First-principles data

Q: What does r2SCAN, intrinsic part, bands filled at 300 K give for Nb3SiTe6 (space group Pnma) (remark: without its moments)?
A: The r²SCAN intrinsic SHC for a spin current polarized along its flow direction is 7 ħ/e S/cm and the r2SCAN SHC is -20 ħ/e S/cm.